DFT results

- NiSi (nickel silicide) (Pnma), freestanding 0.84-nm-thick (001)-oriented thin film, conduction along [100] at 300 K, slab of 12 atomic layers cleaved to leave Si 0.59 Å above the underlying Ni plane on each face, ordered array of 5.9 F adatoms per nm² on the upper face: PBEsol on rescaled r²SCAN geometries (remark: not checked against measurements; for the clean film: a slightly lower magnetic state may exist) ratio to the clean film's ballistic conductance (along the same crystal direction) 0.819
- SiGe (F-43m) with Bi on 6.25% of the Ge sites (1.5×10²¹ cm⁻³), ordered alloy, periodic array of neutral dopants, at the undoped r2SCAN lattice, no spin-orbit coupling: TASK on r²SCAN geometries (remark: not checked against measurements; the Fermi level is uncertain; the sampled k-points may miss some valleys) Fermi level above the conduction band edge 0.391 eV
- gaseous CBrI, name: bromoiodomethylene: r²SCAN-D4//ωB97X-D3(BJ) adiabatic ionization energy 8.25 eV
- m-HfO2(-111) fluorinated to 18.3 F per nm², ligand transfer F* + HCOOH → HCOO* + HF, which hands HCOO to a top Hf atom (originally bonded to 5 F and 3 O), 1.31 nm² supercell: rev-vdW-DF2//r²SCAN+rVV10 (remark: not checked against measurements; the product has a lower form; the starting site has a lower form; the surface is metastable, as it has a lower form) reaction energy (from the separated reactants to the separated products) 0.62 eV, desorption energy of the gaseous product 0.36 eV
- GaAs (gallium arsenide), S_As, q = +1, defect density 1×10²⁰ cm⁻³, without phonon-carrier scattering: HSE06 (partly with r²SCAN force constants) + T-matrix and Boltzmann transport (remark: the same calculation in r2SCAN missed its lab check on dopants that give free carriers; the defect's scattering is probably a little low) lattice thermal conductivity at 300 K (with only the defect's force-constant change) 41.1 W/(m K)
- amorphous In-Ga-Zn-O (In:Ga:Zn = 2:3:1), O atom (bonded to 1 In and 3 Ga; 2.76 Å from the defect) at an O vacancy holding one H (charge +1; as H on metal; the missing O was bonded to 1 In and 2 Ga; nearest metals Ga at 1.7 Å, In at 2.0 Å, Ga at 2.8 Å, Ga at 2.9 Å and Ga at 3.3 Å): HSE06 on r²SCAN geometries (remark: such values missed their lab check; a learned potential made the glass) quadrupole coupling C_Q of ¹⁷O 3.54 MHz
- amorphous In-Ga-Zn-O (In:Ga:Zn = 5:1:6), O atom (neighbours Zn at 1.94 Å (which has 5 O), In at 2.04 Å (6 O), In at 2.18 Å (4 O); 3.98 Å from the defect) at an O vacancy (charge 0; the missing O was bonded to 2 In, 1 Ga and 1 Zn; nearest metals Ga at 1.6 Å, In at 1.8 Å, Zn at 2.3 Å, In at 2.7 Å and In at 3.5 Å): HSE06 on r²SCAN geometries (remark: such values missed their lab check; a learned potential made the glass) quadrupole coupling C_Q of ¹⁷O 3.92 MHz, field-gradient asymmetry η 0.70
- amorphous InGaZnO4, Ga atom (bonded to 4 O; 2.80 Å from the defect) at interstitial H (charge +1; as a hydroxyl; nearest metals Zn at 2.3 Å, In at 2.5 Å, In at 2.6 Å, Ga at 2.8 Å and Zn at 3.0 Å): LAK on r²SCAN geometries (remark: such values missed their lab check; a learned potential made the glass) quadrupole coupling C_Q of ⁷¹Ga 11.6 MHz
- the gas-phase dissociative ionization e⁻ + Si(iPr)Cl3 → Si(iPr)Cl2⁺ + Cl + 2 e⁻: PBE0-D3(BJ)//ωB97X-D3(BJ) (remark: not checked against measurements) thermochemical threshold energy at 0 K 11.83 eV
- Si(100)-(2×1) with Cl-saturated dimers (1 Cl on each dimer Si), one impact of a neutral 5 eV Cl atom, incident along the normal, aimed at a point 0.1 Å from the highest Si atom, on a line that passes 0.75 Å from Cl 1.9 Å above the top and 0.10 Å from Si at the top, slab at 0 K, at the moment of the greatest force on the projectile: DFT (r2SCAN) (remark: not checked against measurements; one trajectory, not a mean) potential energy (relative to the slab at rest and the projectile far away) 2.29 eV
- isolated system of one neutral chlorine atom and one neutral molybdenum atom, lowest-energy state found, with respect to the isolated atoms: scalar-relativistic PBE0 (remark: not checked against measurements) interaction energy (0.25 Å apart) 7755.9 eV, interaction energy (0.3 Å apart) 5105.0 eV, interaction energy (0.35 Å apart) 3559.3 eV, interaction energy (0.4 Å apart) 2508.8 eV, interaction energy (0.45 Å apart) 1785.1 eV, interaction energy (0.5 Å apart) 1307.5 eV
- hydroxylated β-Ga2O3 substrate, (010) face, OH site density 5.8 nm^-2 (terminal) and 5.8 nm^-2 (bridging), reaction O-ZnEt* + H2O → O-Zn(OH)* + C2H6 (co-reactant's ligand exchange; following O-H* + ZnEt2 → O-ZnEt* + C2H6; the grafted Zn is bonded to one O and two OH of the surface), 1.37 nm² supercell: transition-state theory on HSE06-D3(BJ)//r²SCAN+rVV10 (remark: r2SCAN+rVV10 missed its lab check on barriers; the barrier may be largely the molecule's release from another site) log10 of the rate constant of crossing the barrier in s⁻¹ (from the adsorbed state, 300 °C) 8.3, log10 of the rate constant of crossing the barrier in s⁻¹ (from the adsorbed state, 400 °C) 8.9
- zircon-type HfSiO4, B_i: r²SCAN with HSE06 band edges (remark: a lower state may be missing; the host's gap may be too narrow) transition level above valence band (+1/-1) 5.05 eV, transition level below conduction band (+1/-1) 2.19 eV
- amorphous In-Ga-Zn-O (In:Ga:Zn = 2:1:2), O atom (neighbours Ga at 1.82 Å (which has 4 O), Zn at 2.01 Å (4 O), In at 2.08 Å (4 O); 2.77 Å from the defect) at an O vacancy (charge +2; the missing O was bonded to 1 Ga and 3 Zn; nearest metals Ga at 2.1 Å, Zn at 2.2 Å, Zn at 2.3 Å, Zn at 2.7 Å and Zn at 3.2 Å): LAK on r²SCAN geometries (remark: such values missed their lab check; a learned potential made the glass; includes a lasting rearrangement of the glass) quadrupole coupling C_Q of ¹⁷O 4.92 MHz, field-gradient asymmetry η 0.83
- substrate-free ZrO2 film 8 cation layers thick, cut parallel to the (112) plane of the tetragonal P42/nmc crystal, orientation given for a 3.6 × 3.6 × 5.2 Å bulk cell, each surface with 3 NH in place of 3 O per 37 Å²: r²SCAN+rVV10 (remark: not checked against measurements) effective coordination number in cation layer 1 (counted from the surface, mean of both faces) 5.4, effective coordination number in cation layer 2 (counted from the surface, mean of both faces) 6.2, effective coordination number in cation layer 3 (counted from the surface, mean of both faces) 6.8, effective coordination number in cation layer 4 (counted from the surface, mean of both faces) 6.5
- bare Co(0001), ordered monolayer of the phosphonic acid C8H19O3P (R-PO(OH)2 → RPO3H* + ½ H2, R = octyl), 3.81 molecules per nm², 1 per cell: rev-vdW-DF2 (remark: this kind of calculation missed its lab check; such changes were mostly too negative) change in work function on coating -1.47 eV
- (2×2)-O/Ru(0001) (1/4 ML O, hcp) with an additional 7.9 F nm⁻² adsorbed, reaction F(g) → F(surface), 1.01 nm² supercell: rev-vdW-DF2//r²SCAN+rVV10 (remark: r2SCAN+rVV10 missed its lab check) mean reaction energy (from zero up to this coverage) -4.08 eV
- H* on clean Ag(111), coverage of 0.87 nm⁻²: rev-vdW-DF2 (remark: the same calculation in r2SCAN+rVV10 missed its lab check) adsorption energy (negative if bound) -2.23 eV, adsorption energy (against half a free H2 molecule) 0.20 eV
- one Ag atom on free-standing monolayer 1H-TaS2 with two S vacancies, one in each face and as close as they can be, where it lands: rev-vdW-DF2 (remark: the same calculation in r2SCAN+rVV10 missed its lab check) distance from the sheet's mid-plane 2.12 Å
- amorphous In-Ga-Zn-O (In:Ga:Zn = 4:2:3), hydroxyl's O at interstitial H (charge +1): LAK with a full core hole on r²SCAN geometries (remark: such values missed their lab check; a learned potential made the glass; some sites aren't minima in HSE06; some sites include a lasting rearrangement of the glass) centroid of the O K-edge absorption (over 528 to 548 eV, with 1 eV broadening, calibrated to ZnO's measured peak, mean over 16 sites) 539.36 eV, centroid of the O K-edge absorption (over 528 to 548 eV, with 1 eV broadening, calibrated to ZnO's measured peak, lowest of 16 sites) 538.92 eV, centroid of the O K-edge absorption (over 528 to 548 eV, with 1 eV broadening, calibrated to ZnO's measured peak, highest of 16 sites) 539.74 eV, scatter (1σ) of the centroid of the O K-edge absorption (over 16 sites) 0.22 eV, centroid of the O K-edge absorption (over 528 to 548 eV, with 1 eV broadening, calibrated to ZnO's measured peak, mean over the 3 sites where it's bonded to 2 In and 1 Zn) 539.59 eV, centroid of the O K-edge absorption (over 528 to 548 eV, with 1 eV broadening, calibrated to ZnO's measured peak, mean over the 6 sites where it's bonded to 1 In and 2 Zn) 539.26 eV
- rutile TiO2 with 1 P for Ti and 1 N for O in 8 formula units, lowest arrangement found, stress-free, space group P1, the ideal rutile cell's axes a ≤ b, single domain at 0 K and fixed strain: DFT (LDA) (remark: the same calculation in r2SCAN+rVV10 missed its lab check; the cell is polar, so this may be a frozen ferroelectric's response; undoped rutile TiO2 comes out much too soft) permittivity between fields of ±1 MV/cm (along b) 72.9, polarization induced by 1 MV/cm (along b, in the stiffer sense) 6.09 μC/cm², energy density stored at 1 MV/cm (along b, in the stiffer sense) 2.99 J/cm³, polarization induced by 1 MV/cm (along b, in the softer sense) 6.65 μC/cm², energy density stored at 1 MV/cm (along b, in the softer sense) 3.36 J/cm³
- hydroxylated bixbyite In2O3(111) surface with 3.4 bridging OH groups per nm², O atom (in ClMoO2; bonded to Mo, and to In of the surface; one of 2 alike) of the adsorbed product of the step O-H* + MoO2Cl2 → O-MoO2Cl* + HCl, surface coverage 0.56 nm⁻²: HSE06 ΔSCF on r²SCAN+rVV10 geometries (remark: not checked against measurements; the product may have lower forms; less sure, as electrons probably drifted into a level that the hole pulls down) core-level O 1s binding-energy shift (relative to O bonded to Mo in gaseous MoO2Cl2) -2.48 eV
- perovskite-type BaTiO3, (110) film coherently strained by +2% in plane, Cm space group: DFT (LDA) (remark: not checked against measurements) theoretical band gap 2.2 eV
- RuAl intermetallic (Pm-3m), freestanding 2.95-nm-thick (110)-oriented thin film, 14 layers of atoms, upper face decorated with ordered oxygen adatoms (7.9 nm⁻²), J ∥ [001], T = 300 K: RPBE on rescaled r²SCAN geometries (remark: not checked against measurements; functionals differ widely on its moments) ballistic conductance per width (Fermi level shifted by -0.2 eV) 46.8 G₀/nm, ballistic conductance per width (Fermi level shifted by -0.1 eV) 45.4 G₀/nm, ballistic conductance per width (Fermi level shifted by +0.1 eV) 41.7 G₀/nm, ballistic conductance per width (Fermi level shifted by +0.2 eV) 36.9 G₀/nm
- non-crystalline AlOF, reaction Al* + 3 F* + 2 Hhfac(g) → Al vacancy + AlF(hfac)2(g) + 2 HF(g) at a top Al atom (originally bonded to 4 F and 2 O), rebuilt surface structure, A_cell = 1.39 nm²: r²SCAN+rVV10 (remark: this method missed its lab check on which materials etch; one site of one small amorphous model) overall reaction energy per atom removed 4.52 eV
- dissociative attachment process e + CBrI3 → I⁻ + CBrI2 in the gas phase: PBE0-D3(BJ)//ωB97X-D3(BJ) (remark: not checked against measurements) thermochemical threshold energy at 0 K -1.45 eV
- Mo (Im-3m), Nb_Mo at the 71° mixed 1/2⟨111⟩ dislocation, b = 1/2⟨111⟩, line direction ⟨111⟩, slip plane (110), defect spacing of 8.1 Å along the line: r²SCAN on PBEsol geometries (remark: this method missed its lab check in other metals) binding energy to the dislocation (positive if they attract) 0.27 eV
- reactant complex of the gas-phase reaction Hf(CH3O)3Cp + Si(O)(OSiH3)2 → Hf(OSi(OCH3)(OSiH3)2)(CH3O)2Cp, singlet; second reactant: a molecular model of a silanone, which is an Si=O; surface modeled: silica: ωB97M-V//ωB97X-D3(BJ) (remark: not checked against measurements) enthalpy at 298 K relative to the separated reactants -210.5 kJ/mol
- LaPt intermetallic (Cmcm), (111) surface orientation, in-plane transport direction orthogonal to [1-10], no grain boundaries, purely diffuse surface scattering: r²SCAN + a Boltzmann size-effect model (remark: not checked against measurements; its bulk resistivity comes from a calculation that missed its lab check) square-wire resistivity at 295 K (5 nm wide) 36.8 μΩ cm, square-wire resistivity at 295 K (10 nm wide) 26.3 μΩ cm, square-wire resistivity at 295 K (20 nm wide) 21.2 μΩ cm
- a regular Si-Si bond near the interface of Si4O5N2 on Si(001), 1.0 Å into the Si from interface 1, total charge +1, reaction: among the atoms of Si-H-Si, a step that breaks Si-H and Si-H and forms Si-Si and O-H: r²SCAN + transition-state theory with a kT/h prefactor (remark: one path at one site in one model; a more direct path may be much lower; not checked against measurements) log10 of the zero-point-corrected forward rate per second (at 125 °C) -11.1, log10 of the zero-point-corrected forward rate per second (at 400 °C) -1.1
- MoP (molybdenum phosphide) (P-6m2), freestanding 1.13-nm-thick (11-20)-oriented thin film, 7-atomic-layer-thick film: PBEsol on rescaled r²SCAN geometries (remark: this method missed its lab check on elements' work functions) work function 4.62 eV
- CdS (cadmium sulfide) (P6_3mc), substitutional Mn solute on the Cd site at the (0001) deformation fault (I2), net charge 0 e: DFT (r2SCAN) (remark: not checked against measurements) segregation energy (on the site nearest the fault plane, negative if bound) 0.003 eV, segregation energy (on the lowest site near the fault, negative if bound) 0.002 eV, change in the fault energy per 1% of sites (estimated for a dilute random solution) 0.0 mJ/m²